When the (001) surface of Tb3Ni4P4 in Immm (no spin) is calculated with r²SCAN, the surface formation energy is 1.48 J m⁻².

When Y2GaSn in P21/m is calculated with PBEsol, the mean atomic volume is 24.9 Å³ per atom.

When potassium nickel sulfide (K2Ni3S4) in Fmmm, no. 69 is calculated with the study of doping limits (r²SCAN, against HSE06's band edges), the lowest Fermi level attainable by p-type doping, referenced to the VBM is -1.11 eV and the n-type pinning energy below the CBM is 0.01 eV.

When Cs2Ba2TiNb2O10 in Amm2 is calculated with r²SCAN, the net magnetization is 0.00 Bohr magnetons per atom.

When lithium lanthanum gallium oxide (Li2LaGaO4) in I-42m, no. 121 is calculated with r²SCAN0, the net magnetization is 0.00 Bohr magnetons per atom.

We ran r²SCAN on NiAs-type magnesium selenide in P6_3/mmc, no. 194 and found that its calculated electronic band gap is 0.85 eV. Experimentally, MgSe (zincblende, F-43m) has a band gap of 4.0 eV.

When Cu2CdSnTe2Se2 in Fmm2, no. 42 is calculated with HSE06 with spin-orbit coupling, the calculated electronic band gap is 0.37 eV.

When Zn5Te4Se in P21 is calculated with r²SCAN, the bulk modulus K is 52 GPa.